DFT results

Compound, Symmetry, System, Functional, Remark, Result, measured
Ba2ZnO2Br2, C2/m, -, DFT-HSE06, -, calculated smallest direct gap 5.190 eV; shear modulus (Hill average) 16.23 GPa; Young's modulus (Hill average) 42.06 GPa; Poisson's ratio (Hill average) 0.296; longitudinal speed of sound in a polycrystal 3.352 km/s; transverse speed of sound in a polycrystal 1.804 km/s, -
Sn₂PtSSe₅, "P3m1, #156", at 4 gigapascals, B3LYP, -, calculated smallest direct gap 1.962 eV, -
3C-SiC, -, under biaxial strain of +1.5% in the (110) plane, HSEsol, -, calculated smallest direct gap 5.453 eV, "unstrained SiC (cubic, F-43m): smallest direct gap = 6.0 eV (300 K)"
Cu₃TaS₃Te, "R3m, #160", +3.38% shear deformation between [0001] and [1-100], DFT-r2SCAN, -, calculated smallest direct gap 2.159 eV, -
LaSc₃O₆, "R3, #146", -, HLE16, doubtful, calculated smallest direct gap 2.336 eV, -
AlBN₂, "P3m1, #156", "(0001)-plane biaxial strain: +1%, cell clamped out of plane", HSEsol, -, calculated smallest direct gap 6.339 eV, -
MgLi₂SnTe₄, "I-4, #82", at 2 gigapascals, DD-r²SCANH, -, calculated smallest direct gap 2.674 eV, -
CaGeO₃ perovskite, "Pnma, #62", under biaxial strain of -0.75% in the (100) plane, evGW0@PBEsol, -, calculated smallest direct gap 4.611 eV, -
Sr2CdO3, P-3m1, on the lattice of Ca2CdO3, DFT (LDA), -, calculated smallest direct gap 3.095 eV, -
Ag₂ZnSnS₄, "Pc, #7", -, AK13, -, calculated smallest direct gap 1.695 eV, -
NaLiRb2S2, C2, -, DFT-PBEsol, -, calculated smallest direct gap 1.863 eV, -
half-Heusler NbRhSn, -, [111] axis strained uniaxially by +1.5%, GLLB-SC, -, calculated smallest direct gap 1.316 eV, -
AuAlSe₂, "I-42d, #122", lattice fixed to that of AgAlSe₂, GW (G0W0 from HSE06), -, calculated smallest direct gap 1.343 eV, -
HfPtSi, F-43m, +1% uniaxial strain along [001], DFT-HSE06, -, calculated smallest direct gap 2.717 eV, -
BaCaZnSb2, Cmc21, on the lattice of BaCaZnBi2, Hartree-Fock, -, calculated smallest direct gap 5.451 eV, -
ordered Sr₂Ge₀.₅Sn₀.₅, "R-3m, #166", -, DFT-r2SCAN, -, calculated smallest direct gap 0.598 eV, -
Cd2PAt, I-42d, -, DFT-HSE06, -, calculated smallest direct gap 1.481 eV, -
ordered Sc₁.₅Ga₀.₅YN₃, "P-6m2, #187", -, DFT-r2SCAN, -, calculated smallest direct gap 1.641 eV, -
CsRbPtH₂, "R3m, #160", -, DFT-HSE06, -, calculated smallest direct gap 3.358 eV, -
Li₄OBr₂, "I4/mmm, #139", -, LAK, -, calculated smallest direct gap 5.736 eV, -
CsZnBiF₆, "P312, #149", "(10-10)-plane biaxial strain: -1.5%, cell clamped out of plane", GW (G0W0 from HSE06), -, calculated smallest direct gap 8.168 eV, -
InGa₂As₃, "Imm2, #44", -, AM05, doubtful: the gap is so narrow that the bands may be crossed or inverted, calculated smallest direct gap 0.055 eV, -
RbSc₂Cl₇, "Cmmm, #65", "(001)-plane biaxial strain: +3%, cell clamped out of plane", DD-PBE0, -, calculated smallest direct gap 5.059 eV, -
ScInN2, R-3m, at 6 GPa, DFT-r2SCAN, -, calculated smallest direct gap 3.228 eV, -
Mg2ZnSe2Te, I-4m2, -, DFT-HSE06, -, calculated smallest direct gap 2.598 eV; hole mass (harmonic mean over directions) 0.673 m_e, -
SnSi₁₁, "P-4m2, #115", -, HSEsol, -, calculated smallest direct gap 0.819 eV, -
Ga₅AlSb₆, "R3, #146", -, DFT-HSE06, -, calculated smallest direct gap 0.757 eV, -
RhAsSe, "P2₁3, #198", at 10 gigapascals, DD-RSH-CAM, -, calculated smallest direct gap 1.936 eV, -
SnPtS₂Se₂, "P-3m1, #164", under biaxial strain of +1% in the (0001) plane, HISS, -, calculated smallest direct gap 1.989 eV, -
Rb₂NaP, "P6₃/mmc, #194", under biaxial strain of +1.5% in the (0001) plane, DFT-HSE06, -, "calculated smallest direct gap 0.801 eV; energy relative to the unstrained cell 1.560 meV/atom; mean in-plane stress, positive in tension 0.482 GPa", -
ordered Rb₀.₅Li₀.₅Br, "Immm, #71", -, WC, -, calculated smallest direct gap 4.167 eV, -
ordered Al₁.₅Ga₀.₅CO, "Fmm2, #42", -, DFT-HSE06, -, calculated smallest direct gap 2.295 eV, -